Al18Mg5Na2O32F2 (R-3m, #166) | r²SCAN | equilibrium crystal shape (ECS) flatness: 4.97 | elongation of the Wulff polyhedron: 1 | energy of formation of a 5 nm nanocrystal: -3.141 eV atom⁻¹
Cu2CdGeTe2S2 (C2) | r2SCAN+rVV10 | equilibrium crystal shape (ECS) flatness: 1.12 | surface area fraction of the dominant form on the equilibrium crystal shape: 22 % | mean specific surface energy of the Wulff polyhedron: 0.52 J/m^2
TiRa4O6 (Amm2, #38) | r²SCAN | equilibrium crystal shape (ECS) flatness: 1.62 | surface area fraction of the dominant form on the equilibrium crystal shape: 48 % | mean specific surface energy of the Wulff polyhedron: 0.48 J/m^2 | energy of formation of a 5 nm nanocrystal: -2.810 eV atom⁻¹
K3Ba2La3Pt4Zn4C12 (P3m1) | r2SCAN+rVV10 | equilibrium crystal shape (ECS) flatness: 5.65 | surface area fraction of the dominant form on the equilibrium crystal shape: 75 % | mean specific surface energy of the Wulff polyhedron: 0.49 J/m^2 | energy of formation of a 5 nm nanocrystal: -0.294 eV atom⁻¹ | equilibrium morphology sphericity: 0.58
silica (SiO2) (I-42d, #122) | r²SCAN (remark: with most of the surface rearranged) | equilibrium crystal shape (ECS) flatness: 1 | surface area fraction of the dominant form on the equilibrium crystal shape: 59 % | equilibrium morphology sphericity: 0.88
Zr12CsSi12Te7Se5I (Amm2, #38) | r2SCAN+rVV10 | equilibrium crystal shape (ECS) flatness: 7.41 | surface area fraction of the dominant form on the equilibrium crystal shape: 78 % | energy of formation of a 5 nm nanocrystal: -0.948 eV atom⁻¹ | equilibrium morphology sphericity: 0.52
KSr4Ti2Ta6Ru16Sn8 (I4mm) | r2SCAN+rVV10 | equilibrium crystal shape (ECS) flatness: 6.59 | mean specific surface energy of the Wulff polyhedron: 0.62 J/m^2 | energy of formation of a 5 nm nanocrystal: -0.314 eV atom⁻¹ | equilibrium morphology sphericity: 0.54
SnSb2O6Te (C2/m, #12) | r²SCAN | equilibrium crystal shape (ECS) flatness: 1.11 | elongation of the Wulff polyhedron: 1.63 | energy of formation of a 5 nm nanocrystal: -1.274 eV atom⁻¹
Rh4In3Li2NaF24 (R-3, #148) | r²SCAN (remark: with most of the surface rearranged) | equilibrium crystal shape (ECS) flatness: 1.57 | surface area fraction of the dominant form on the equilibrium crystal shape: 39 % | mean specific surface energy of the Wulff polyhedron: 0.69 J/m^2 | energy of formation of a 5 nm nanocrystal: -2.306 eV atom⁻¹
CsY16Ni14Bi14Te4 (Pm) | r2SCAN+rVV10 | equilibrium crystal shape (ECS) flatness: 4.89 | surface area fraction of the dominant form on the equilibrium crystal shape: 73 % | mean specific surface energy of the Wulff polyhedron: 0.48 J/m^2 | energy of formation of a 5 nm nanocrystal: -0.703 eV atom⁻¹
Sr5Cr2N6 (C2/c) | r²SCAN | equilibrium crystal shape (ECS) flatness: 1.16 | mean specific surface energy of the Wulff polyhedron: 0.72 J/m^2
IrBi2O6 (P42/mnm, #136) | r²SCAN | equilibrium crystal shape (ECS) flatness: 1 | surface area fraction of the dominant form on the equilibrium crystal shape: 51 % | mean specific surface energy of the Wulff polyhedron: 0.51 J/m^2 | area fraction of {001} facets in the Wulff shape: 5 %
RbLi11TaSb3S16 (P21) | r2SCAN+rVV10 | equilibrium crystal shape (ECS) flatness: 2.76 | surface area fraction of the dominant form on the equilibrium crystal shape: 51 % | mean specific surface energy of the Wulff polyhedron: 0.30 J/m^2
CsSbS6 (Pmn21) | r2SCAN+rVV10 (remark: with most of the surface rearranged) | equilibrium crystal shape (ECS) flatness: 1.47
NpNaO3 (Pnma, #62), face: (1 0 1) | r²SCAN | equilibrium crystal shape (ECS) flatness: 1.02 | elongation of the Wulff polyhedron: 1
AlMg2LiTeSe3 (Pmn21, #31) | r2SCAN+rVV10 | equilibrium crystal shape (ECS) flatness: 1.09 | mean specific surface energy of the Wulff polyhedron: 0.55 J/m^2